Simulation summary

DFT (r2SCAN) run on HgRhTeO6 (space group C2/c, No. 15) finished: ⟨μ_spin(Rh)⟩ including induced moments = 1 μB
DFT (r2SCAN) run on Rb3KRu2O8 (space group P-3m1) finished: ⟨μ_spin(Ru)⟩ including induced moments = 2 μB
DFT (r2SCAN) run on K3CaIrO6 (space group R-3c, No. 167) finished: ⟨μ_spin(Ir)⟩ including induced moments = 1.97 μB
DFT (r2SCAN) run on Sc2TiTe4 (space group C2/m, No. 12) finished: ⟨μ_spin(Ti)⟩ including induced moments = 1.67 μB
r2SCAN+U run on FeTiAsO6 (space group P-31c, No. 163) finished: ⟨μ_spin(Fe)⟩ including induced moments = 5 μB
DFT (r2SCAN) run on CuMg4O5 (space group I4/mmm, No. 139) finished: ⟨μ_spin(Cu)⟩ including induced moments = 1 μB
DFT (r2SCAN) run on Li2MoO3 (space group C2/m, No. 12) finished: ⟨μ_spin(Mo)⟩ including induced moments = 1.31 μB
r2SCAN+U run on Na4CoTeO6 (space group P2/c) finished: ⟨μ_spin(Co)⟩ including induced moments = 3 μB
DFT (r2SCAN) run on CaMnGe (space group P4/nmm, No. 129) finished: ⟨μ_spin(Mn)⟩ including induced moments = 4.43 μB
DFT (r2SCAN) run on Sr2LaFe2O7 (space group I4/mmm, No. 139) finished: ⟨μ_spin(Fe)⟩ including induced moments = 4.33 μB
DFT (r2SCAN) run on Nb2Mn3Co (space group R-3m) (remark: With all its spins parallel, the crystal lies 9.2 meV per spin above this order in r2SCAN, which is far less than in the model. So its spins don't follow the model, and none of these values can be relied on) finished: ⟨μ_spin(Mn)⟩ including induced moments = 2.01 μB, ⟨μ_spin(Co)⟩ including induced moments = 1.4 μB
r2SCAN+U run on Li4MnCl6F (space group I-4m2, No. 119) finished: ⟨μ_spin(Mn)⟩ including induced moments = 4 μB
DFT (r2SCAN) run on ZrCrSi (space group Pnma, No. 62) finished: ⟨μ_spin(Cr)⟩ including induced moments = 2.51 μB
DFT (r2SCAN) run on MgV2Ir3 (space group P4/mmm, No. 123) finished: ⟨μ_spin(V)⟩ including induced moments = 0.84 μB
r2SCAN+rVV10 run on LiCrGeS3 (space group P2_1/m, No. 11) finished: ⟨μ_spin(Cr)⟩ including induced moments = 3 μB
DFT (r2SCAN) run on Ti6MnRh5 (space group Cmmm, No. 65) finished: ⟨μ_spin(Mn)⟩ including induced moments = 0.41 μB
r2SCAN+U run on KFeAsF6 (space group C2, No. 5) finished: ⟨μ_spin(Fe)⟩ including induced moments = 4 μB
DFT (r2SCAN) run on Sc2ZrAs (space group Cmcm, No. 63) finished: ⟨μ_spin(Zr)⟩ including induced moments = 0.63 μB
DFT (r2SCAN) run on BaTiCuAs2 (space group I-4m2, No. 119) finished: ⟨μ_spin(Ti)⟩ including induced moments = 0.82 μB
DFT (r2SCAN) run on BaIrTeO6 (space group P312, No. 149) finished: ⟨μ_spin(Ir)⟩ including induced moments = 1 μB
DFT (r2SCAN) run on TiVS2 (space group Pmma, No. 51) finished: ⟨μ_spin(V)⟩ including induced moments = 1.71 μB
DFT (r2SCAN) run on Mg3NiO4 (space group Pm-3m, No. 221) finished: ⟨μ_spin(Ni)⟩ including induced moments = 1.8 μB
r2SCAN+U run on Ca2CrO4Cl (space group Pbcm) finished: ⟨μ_spin(Cr)⟩ including induced moments = 1 μB
DFT (r2SCAN) run on Hf4Fe2Al5 (space group P2/m, No. 10) finished: ⟨μ_spin(Fe)⟩ including induced moments = 0.82 μB
r2SCAN+U run on PbFe2(AsO4)2(OH)2 (space group C2/m) finished: ⟨μ_spin(Fe)⟩ including induced moments = 5 μB
DFT (r2SCAN) run on ZnOs2O6 (space group P4_2/mnm, No. 136) (remark: With all its spins parallel, the crystal lies 93 meV per spin above this order in r2SCAN, which is far less than in the model. So its spins don't follow the model, and none of these values can be relied on) finished: ⟨μ_spin(Os)⟩ including induced moments = 1.99 μB
DFT (r2SCAN) run on Cr2CoIr (space group P4/mmm, No. 123) finished: ⟨μ_spin(Cr)⟩ including induced moments = 2.55 μB, ⟨μ_spin(Co)⟩ including induced moments = 1.25 μB
DFT (r2SCAN) run on Cr3GaC (space group Pm-3m, No. 221) finished: ⟨μ_spin(Cr)⟩ including induced moments = 2.46 μB
DFT (r2SCAN) run on Na2Tl2IrO6 (space group C2/m) finished: ⟨μ_spin(Ir)⟩ including induced moments = 0.99 μB
DFT (r2SCAN) run on Ta4FeRh (space group P4/mcc, No. 124) finished: ⟨μ_spin(Fe)⟩ including induced moments = 0.78 μB
DFT (r2SCAN) run on Mn2WGe (space group Pmmm, No. 47) (remark: With all its spins parallel, the crystal lies 26 meV per spin above this order in r2SCAN, which is far more than in the model. So its spins don't follow the model, and none of these values can be relied on) finished: ⟨μ_spin(Mn)⟩ including induced moments = 2.32 μB
r2SCAN+U run on Tb2Cu(SO4)2(OH)4 (space group P2_1/c, No. 14) finished: ⟨μ_spin(Cu)⟩ including induced moments = 1 μB